Computed values

[r2SCAN] RuO2 in P42/mnm, F migration by the interstitial mechanism (remark: not checked against measurements; run without spin, though r2SCAN would give the crystal moments; an unconverged hop may be higher; a lower path may have been missed): classical migration barrier in the [001] direction (no zero-point correction) = 0.15 eV, energy barrier to diffusion along [001] with zero-point correction = 0.14 eV